DFT results

| Crystal | Case | Functional | Remark | ¹⁷O quadrupolar coupling constant C_Q [MHz] | Quadrupolar asymmetry |
|---|---|---|---|---|---|
| amorphous InGaZnO4 | O atom (bonded to 3 In and 1 Ga; 3.82 Å from the defect) at interstitial H (charge +1; as a hydroxyl; nearest metals Zn at 2.2 Å, Ga at 2.3 Å, In at 2.4 Å, In at 2.6 Å and Zn at 2.7 Å) | r²SCAN | such values missed their lab check; a learned potential made the glass; the sign means little, as η is near 1 | 1.13 | 0.90 |